We ran r²SCAN + spin-orbit coupling on conduction-band electrons in cubic Bi12TiO20 (I23) and found that its Seebeck coefficient at 600 K (doping 1e+18 per cm³) is -634 μV/K, its Seebeck coefficient at 600 K (doping 1e+19 per cm³) is -436 μV/K, its Seebeck coefficient at 600 K (doping 1e+20 per cm³) is -243 μV/K and its Seebeck coefficient at 600 K (doping 1e+21 per cm³) is -78 μV/K. We ran r²SCAN + spin-orbit coupling on electrons in Cs2PdH4 (P42/mnm) and found that its Seebeck coefficient at 600 K (doping 1e+18 per cm³) is -665 μV/K, its Seebeck coefficient at 600 K (doping 1e+19 per cm³) is -467 μV/K, its Seebeck coefficient at 600 K (doping 1e+20 per cm³) is -274 μV/K and its Seebeck coefficient at 600 K (doping 1e+21 per cm³) is -114 μV/K. We ran r²SCAN + spin-orbit coupling on free holes in monoclinic ScNbS4 (C2/m) (remark: The undoped crystal's own electrons and holes change the coefficient by 10 μV/K or more up to 10²⁰ per cm³ at 300 K, up to 10²⁰ at 600 K and up to 10²⁰ at 900 K, and the second set's often at heavier doping and lower temperature too. Those values, of which some even have their sign reversed, hang on the gap, and on giving electrons and holes the same relaxation time. r2SCAN usually makes a gap too narrow. HSE06 gives these bands a gap of 0.32 eV) and found that its Seebeck coefficient at 600 K (doping 1e+18 per cm³) is -22 μV/K, its Seebeck coefficient at 600 K (doping 1e+19 per cm³) is -12 μV/K, its Seebeck coefficient at 600 K (doping 1e+20 per cm³) is 78 μV/K and its Seebeck coefficient at 600 K (doping 1e+21 per cm³) is 91 μV/K. When electrons in LuAsSe (Pnma) is calculated with r²SCAN + spin-orbit coupling (remark: The undoped crystal's own electrons and holes change the coefficient by 10 μV/K or more up to 10¹⁹ per cm³ at 300 K, up to 10²⁰ at 600 K and up to 10²⁰ at 900 K, and the second set's often at heavier doping and lower temperature too. Those values hang on the gap, and on giving electrons and holes the same relaxation time. r2SCAN usually makes a gap too narrow), the Seebeck coefficient at 600 K (doping 1e+18 per cm³) is -82 μV/K, the Seebeck coefficient at 600 K (doping 1e+19 per cm³) is -109 μV/K, the Seebeck coefficient at 600 K (doping 1e+20 per cm³) is -164 μV/K and the Seebeck coefficient at 600 K (doping 1e+21 per cm³) is -53 μV/K. We ran r²SCAN + spin-orbit coupling on holes in Ba3Cd2Sb4 (C2/m) (remark: The undoped crystal's own electrons and holes change the coefficient by 10 μV/K or more up to 10²⁰ per cm³ at 300 K, up to 10²⁰ at 600 K and up to 10²¹ at 900 K, and the second set's often at heavier doping and lower temperature too. Those values, of which some even have their sign reversed, hang on the overlap, and on giving electrons and holes the same relaxation time. r2SCAN can close a real gap. HSE06 gives these bands no gap) and found that its Seebeck coefficient at 600 K (doping 1e+18 per cm³) is -9 μV/K, its Seebeck coefficient at 600 K (doping 1e+19 per cm³) is -7 μV/K, its Seebeck coefficient at 600 K (doping 1e+20 per cm³) is 10 μV/K and its Seebeck coefficient at 600 K (doping 1e+21 per cm³) is 24 μV/K. We ran r²SCAN + spin-orbit coupling on free holes in orthorhombic Ta2Pt3S8 (Pbam) (remark: The undoped crystal's own electrons and holes change the coefficient by 10 μV/K or more up to 10¹⁸ per cm³ at 600 K and up to 10¹⁹ at 900 K, and the second set's often at heavier doping and lower temperature too. Those values, of which some even have their sign reversed, hang on the gap, and on giving electrons and holes the same relaxation time. r2SCAN usually makes a gap too narrow. HSE06 gives these bands a gap of 1.15 eV) and found that its Seebeck coefficient at 600 K (doping 1e+18 per cm³) is 615 μV/K, its Seebeck coefficient at 600 K (doping 1e+19 per cm³) is 433 μV/K, its Seebeck coefficient at 600 K (doping 1e+20 per cm³) is 239 μV/K and its Seebeck coefficient at 600 K (doping 1e+21 per cm³) is 93 μV/K. When conduction-band electrons in monoclinic K3MoO3(PO4) (C2/m) is calculated with HSE06 + spin-orbit coupling (remark: The electrons are so heavy that they may hop rather than move in bands, which the calculation assumes), the Seebeck coefficient at 600 K (doping 1e+18 per cm³) is -750 μV/K, the Seebeck coefficient at 600 K (doping 1e+19 per cm³) is -552 μV/K, the Seebeck coefficient at 600 K (doping 1e+20 per cm³) is -353 μV/K and the Seebeck coefficient at 600 K (doping 1e+21 per cm³) is -152 μV/K. When conduction-band electrons in monoclinic ordered Hg0.5Zn0.5S (Cm) is calculated with HSE06 + spin-orbit coupling, the Seebeck coefficient at 600 K (doping 1e+18 per cm³) is -340 μV/K, the Seebeck coefficient at 600 K (doping 1e+19 per cm³) is -159 μV/K and the Seebeck coefficient at 600 K (doping 1e+20 per cm³) is -50 μV/K. We ran HSE06 + spin-orbit coupling on electrons in CuAl3Se5 (P1) and found that its Seebeck coefficient at 600 K (doping 1e+18 per cm³) is -438 μV/K, its Seebeck coefficient at 600 K (doping 1e+19 per cm³) is -261 μV/K, its Seebeck coefficient at 600 K (doping 1e+20 per cm³) is -155 μV/K and its Seebeck coefficient at 600 K (doping 1e+21 per cm³) is -53 μV/K. We ran r²SCAN + spin-orbit coupling on free holes in perovskite sodium magnesium hydride and found that its Seebeck coefficient at 600 K (doping 1e+18 per cm³) is 656 μV/K, its Seebeck coefficient at 600 K (doping 1e+19 per cm³) is 459 μV/K, its Seebeck coefficient at 600 K (doping 1e+20 per cm³) is 271 μV/K and its Seebeck coefficient at 600 K (doping 1e+21 per cm³) is 142 μV/K. We ran HSE06 + spin-orbit coupling on free holes in triclinic Be2(BO3)(OH)·H2O (P1) and found that its Seebeck coefficient at 600 K (doping 1e+18 per cm³) is 827 μV/K, its Seebeck coefficient at 600 K (doping 1e+19 per cm³) is 629 μV/K, its Seebeck coefficient at 600 K (doping 1e+20 per cm³) is 431 μV/K and its Seebeck coefficient at 600 K (doping 1e+21 per cm³) is 235 μV/K. When conduction-band electrons in cubic Ni2Sc2O7 (Fd-3m) is calculated with r²SCAN+U + spin-orbit coupling (remark: The undoped crystal's own electrons and holes change the coefficient by 10 μV/K or more up to 10¹⁹ per cm³ at 900 K, and the second set's often at heavier doping and lower temperature too. Those values hang on the gap, and on giving electrons and holes the same relaxation time. HSE06 gives these bands a gap of 1.99 eV), the Seebeck coefficient at 600 K (doping 1e+18 per cm³) is -643 μV/K, the Seebeck coefficient at 600 K (doping 1e+19 per cm³) is -445 μV/K, the Seebeck coefficient at 600 K (doping 1e+20 per cm³) is -252 μV/K and the Seebeck coefficient at 600 K (doping 1e+21 per cm³) is -94 μV/K.